Simulation summary

Ca2NiPtSn4 (Amm2) by r2SCAN → calculated E_g 0.00 eV
orthorhombic KPaUO6 (Imma) by r2SCAN → calculated E_g 2.20 eV